Simulation summary

Crystal; System; Theory; Remark; Result
I⁻ formation from gaseous ZrOI by electron-induced ion-pair dissociation, leaving ZrO⁺; -; ωB97M-V//ωB97X-D3(BJ); not checked against measurements; thermodynamic energy threshold E_thr at 0 K 7.05 eV
substitutional Rh on the Ta site in amorphous Ru37Ta37N26; mean value over the sites sampled; r²SCAN; "not checked against measurements; a learned potential made the glass; only 2 sites gave a value; sites were chosen for an easy hop of the host's atom"; "vacancy binding energy, Eb, with a neighbouring Ta vacancy (positive if attractive) -0.52 eV; ΔE‡ for the hop into a neighboring Ta vacancy 0.83 eV; vacancy-hop activation energy relative to Ta self-diffusion (migration barrier difference minus binding energy) -0.16 eV"